Simulation summary

monoclinic ScInTa2O8 (scandium indium tantalum oxide) (Cm, #8) by DFT (PBE) (remark: doubtful: it includes the strain energy of another functional's geometry) => ΔE_mix vs. Cmc21 ScTaO4 and Cmc21 InTaO4 12.73 meV per atom